Calculated properties

With r2SCAN+U, we obtain for the (010) surface of FeVSi2O6 (C2/c) (on: cation) an E$_{ads}$(CO) on a metal or metalloid ion of -1.05 eV, an E$_{ads}$(H$_{2}$O) on a metal or metalloid ion of -1.28 eV and a CO adsorption energy minus H$_{2}$O adsorption energy on a metal/metalloid cation of 0.23 eV.
With r2SCAN+U, we obtain for the (010) surface plane of Cu$_{3}$Ni$_{2}$O$_{6}$Ta (No. 12) (on: cation) an E$_{ads}$(CO) on a metal or metalloid ion of -0.68 eV, an E$_{ads}$(H$_{2}$O) on a metal or metalloid ion of -1.01 eV and a CO adsorption energy minus H$_{2}$O adsorption energy on a metal/metalloid cation of 0.33 eV.
With r2SCAN+U+rVV10, we obtain for the (010) surface plane of triclinic cupric tungstate (on: cation) an E$_{ads}$(CO) on a metal or metalloid ion of -0.60 eV, an E$_{ads}$(H$_{2}$O) on a metal or metalloid ion of -0.98 eV and a CO adsorption energy minus H$_{2}$O adsorption energy on a metal/metalloid cation of 0.38 eV.
Calculations on the (100) surface plane of GaNb$_{7}$O$_{12}$ (No. 2) (on: cation) with r²SCAN yield an E$_{ads}$(CO) on a metal or metalloid ion of -0.66 eV, an E$_{ads}$(H$_{2}$O) on a metal or metalloid ion of -0.81 eV and a CO adsorption energy minus H$_{2}$O adsorption energy on a metal/metalloid cation of 0.15 eV.
Calculations on the (001) surface of TmCrO4Cl (C2/m) (on: cation) with r²SCAN yield an E$_{ads}$(CO) on a metal or metalloid ion of -0.44 eV, an E$_{ads}$(H$_{2}$O) on a metal or metalloid ion of -1.00 eV and a CO adsorption energy minus H$_{2}$O adsorption energy on a metal/metalloid cation of 0.56 eV.
Calculations on the (110) surface of MgCoFeO4 (Imma) (on: cation) with r²SCAN yield an E$_{ads}$(CO) on a metal or metalloid ion of -1.06 eV, an E$_{ads}$(H$_{2}$O) on a metal or metalloid ion of -0.91 eV and a CO adsorption energy minus H$_{2}$O adsorption energy on a metal/metalloid cation of -0.15 eV.
With r2SCAN+U, we obtain for the (31-1) surface of Ti11IrO24 (C2) (on: cation) an E$_{ads}$(CO) on a metal or metalloid ion of -2.41 eV, an E$_{ads}$(H$_{2}$O) on a metal or metalloid ion of -1.54 eV and a CO adsorption energy minus H$_{2}$O adsorption energy on a metal/metalloid cation of -0.87 eV.
Calculations on the (0001) surface plane of CuNbO$_{3}$ (No. 148) (on: cation) with r²SCAN yield an E$_{ads}$(CO) on a metal or metalloid ion of -1.23 eV, an E$_{ads}$(H$_{2}$O) on a metal or metalloid ion of -0.56 eV and a CO adsorption energy minus H$_{2}$O adsorption energy on a metal/metalloid cation of -0.68 eV.
Calculations on the (001) surface plane of CuNi$_{2}$O$_{12}$Sr$_{2}$V$_{3}$ (No. 15) (on: cation) with r2SCAN+U yield an E$_{ads}$(CO) on a metal or metalloid ion of -1.46 eV.
Calculations on the (001) surface plane of FeNiO$_{6}$Ti$_{2}$ (No. 2) (on: cation) with r2SCAN+U yield an E$_{ads}$(CO) on a metal or metalloid ion of -0.59 eV, an E$_{ads}$(H$_{2}$O) on a metal or metalloid ion of -0.97 eV and a CO adsorption energy minus H$_{2}$O adsorption energy on a metal/metalloid cation of 0.38 eV.
Calculations on the (010) surface plane of O$_{4}$PtW (No. 2) (on: cation) with r2SCAN+U yield an E$_{ads}$(CO) on a metal or metalloid ion of -0.16 eV, an E$_{ads}$(H$_{2}$O) on a metal or metalloid ion of -0.87 eV and a CO adsorption energy minus H$_{2}$O adsorption energy on a metal/metalloid cation of 0.71 eV.
With r2SCAN+U, we obtain for the (001) surface plane of CuMg$_{12}$Ni$_{4}$O$_{18}$Sc (No. 129) (on: cation) an E$_{ads}$(CO) on a metal or metalloid ion of -1.28 eV, an E$_{ads}$(H$_{2}$O) on a metal or metalloid ion of -0.74 eV and a CO adsorption energy minus H$_{2}$O adsorption energy on a metal/metalloid cation of -0.54 eV.
With r²SCAN, we obtain for the (100) surface plane of Cu$_{2}$O$_{4}$W (No. 15) (on: cation) an E$_{ads}$(CO) on a metal or metalloid ion of -1.50 eV, an E$_{ads}$(H$_{2}$O) on a metal or metalloid ion of -0.65 eV and a CO adsorption energy minus H$_{2}$O adsorption energy on a metal/metalloid cation of -0.85 eV.
With r²SCAN, we obtain for the (10-10) surface of Cu3Ga2IrO6 (P63/mcm) an E$_{ads}$(CO) on a metal or metalloid ion of -0.48 eV.
With r²SCAN, we obtain for the (11$\bar{1}$) surface plane of Cu$_{2}$MgO$_{4}$Zr (No. 10) (on: cation) an E$_{ads}$(CO) on a metal or metalloid ion of -0.57 eV, an E$_{ads}$(H$_{2}$O) on a metal or metalloid ion of -1.01 eV and a CO adsorption energy minus H$_{2}$O adsorption energy on a metal/metalloid cation of 0.44 eV.
Calculations on the (010) surface plane of O$_{5}$ScTi$_{2}$ (No. 9) with r2SCAN+U yield an E$_{ads}$(CO) on a metal or metalloid ion of -0.75 eV.